Simulation summary

WC run on Ca1 Hf1 O3 (#161) finished: calculated energy band gap = 4.68 eV
PBEsol+SOC run on Ag1 Sn1 Ta6 (#200) finished: calculated energy band gap = 0.00 eV
HSE06 run on Ge1 O8 Ti3 (#47) finished: calculated energy band gap = 3.04 eV
HISS+SOC run on Au1 Br2 Cs3 (#71) finished: calculated energy band gap = 3.75 eV
TASK run on Bi1 In1 Se1 Sn1 (#156) finished: calculated energy band gap = 0.51 eV
HSE12s run on Cs1 Na1 Te1 (#216) finished: calculated energy band gap = 2.33 eV
evGW@r2SCAN run on Al1 Cu2 In1 S4 (#121) finished: calculated energy band gap = 1.57 eV
HSE06+D3 run on Ag1 Ca1 I1 S1 (#166) finished: calculated energy band gap = 2.64 eV
HSE06 run on Si (#11), under 4 GPa pressure finished: calculated energy band gap = 0.77 eV [measured: Si (diamond-type) at ambient pressure: band gap = 1.1 eV (indirect)]
rev-vdW-DF2 run on S1 Se2 Sn3 Te3 (#156) finished: calculated energy band gap = 0.00 eV
r2SCAN run on Al4 Nb1 Ti1 (#216) finished: calculated energy band gap = 0.00 eV
LAK run on ScPdCuZn (F-43m) finished: calculated energy band gap = 0.00 eV